Computed values

clean ruthenium (0001) versus OH-terminated amorphous TiO2 (4.1 OH/nm²), initial uptake of bis(ethylcyclopentadienyl)ruthenium after the inhibitor 3-hexyne (100 Pa; a layer with a one-molecule gap in each cell wherever it stays), partial pressure of the precursor: 10 Pa
functional: transition-state theory on optB88-vdW//r2SCAN+rVV10 (no better than guessing on published processes)
remark: r2SCAN+rVV10 missed its lab check on sticking probabilities; first steps on ideal surfaces, not a film's selectivity; one patch of a glass that a learned potential made; this approach missed its lab check on selectivity; uptake on Ru(0001) is rough; uptake on TiO2 is rough
log10 uptake rate on Ru(0001) minus log10 uptake rate on TiO2 at 250 °C: 3.9
log10 uptake rate on Ru(0001) minus log10 uptake rate on TiO2 at 350 °C: 2.5